Pb3ZrTiSnO9 (Cm) / DFT-r2SCAN (remark: doubtful) / electron effective mass m*: 0.66 m₀
Fe-Ga-In compound FeGaIn (Pmmm, #47) / DFT (LDA) / total magnetic moment per atom: 0.0 μB per atom
hexagonal Ge₂Bi₂Te₅ (P-3m1, #164) / DFT-PBEsol / electron effective mass m*: 0.13 m₀
NbTl₂SCl₅ (I4mm, #107) / BLYP / calculated direct gap Eg,dir: 1.778 eV
U-Pt-Sn compound UPt₂Sn (P6₃/mmc, #194), biaxial ε∥ = +1.6%, (0001) plane / DFT-PBEsol / unit-cell edge length a: 4.195 Å / length of lattice vector c: 11.15 Å / crystallographic density Dx: 14.59 g/cm3 / average nearest-neighbor distance ⟨dNN⟩: 2.770 Å / shortest Pt–neighbor distance in the first coordination shell: 2.745 Å / distance from Pt to its farthest first-shell neighbor: 2.806 Å
Sr₂Zn₂GeSn (P-6m2, #187) / DFT-HSE06 / average volume per atom: 27 A^3/atom
CaKPO₄ (P2₁/c, #14) / DFT (LDA) / calculated direct gap Eg,dir: 4.119 eV
FeCo2Pd (P3m1) / EAM (force field) (remark: without LO-TO splitting) / highest Γ-point phonon frequency: 287 1/cm
ScSi₂ (scandium silicide) (Cmcm, #63) / DFT-HSE06 / DOS within ~0.2 eV of EF: 0.302 states/eV per atom / shear modulus (VRH average): 78.67 GPa / VRH Young's modulus: 185.9 GPa / Poisson's ratio νH in the Hill approximation: 0.182 / polycrystalline longitudinal sound velocity: 7.749 km s⁻¹ / transverse acoustic velocity vT in polycrystalline form: 4.832 km s⁻¹
Sr₂SiGeH₁₂ (R-3m, #166), biaxial ε∥ = -1.2%, (0001) plane / GLLB-SC / electron effective mass m*: 0.35 m₀
MnCoTiSi₂ (manganese cobalt titanium silicide) (I-4m2, #119) / SOGGA / DOS within ~0.2 eV of EF: 0.944 states/eV per atom / spin polarization ratio near the Fermi energy: -44.26 % / highest spin moment of any atom: 1.888 Bohr magnetons
Rh₃CoSb₄P₄ (P1, #1) / DFT-r2SCAN / crystallographic density Dx: 7.547 g/cm3 / average nearest-neighbor distance ⟨dNN⟩: 2.383 Å / unit-cell edge length a: 6.137 Å / lattice parameter b: 6.188 Å / length of lattice vector c: 6.200 Å / mean distance d_avg of the 4 nearest atoms from the Sb site: 2.621 Å